Computed values

## MoWSi4 (Cmmm), (100) surface, 9.0 Å film
LDA results
DOS near E_F (about ±0.2 eV): 0.464 states/eV per atom

## MnP-type PdSi (Pnma)
PBEsol results
DOS near E_F (about ±0.2 eV): 0.287 states/eV per atom

## ZrSi2(110) surface (Fddd), 4.4 Å slab
r²SCAN results
DOS near E_F (about ±0.2 eV): 0.361 states/eV per atom

## FeCoO4 (P2/m), sheet, 1 layer
r²SCAN+rVV10 results
DOS near E_F (about ±0.2 eV): 0.260 states/eV per atom
spin polarization near the Fermi level: -98.75 %
largest single-site spin moment (m_max): 2.224 μ_B